formula; symmetry; system; functional; D(E) averaged from about 0.2 eV below to about 0.2 eV above EF [states/eV per atom]
CuAuIn2; P4/mmm; at 10 GPa; r2SCAN+SOC; 0.265